Calculated properties

crystal; space group; case; theory; remark; isotropic hyperfine parameter a for zirconium-91 [MHz]
monoclinic zirconia; P21/c, monoclinic; C-N pair (C_O–N_O), charge 0, spin 1/2, on the O site with 4 Zr at a mean 2.21 Å and the O site with 3 Zr at a mean 2.09 Å, about C1 symmetry, nucleus: Zr with 6 O at 2.08 to 2.21 Å and 1 C at 2.46 Å, 3.04 Å from the atom with the most spin; PBEsol on HSE06 geometries; "this charge is never the stable one; the isotropic part is numerically unsure by about 3 MHz; the isotropic part lacks core polarization"; -54.5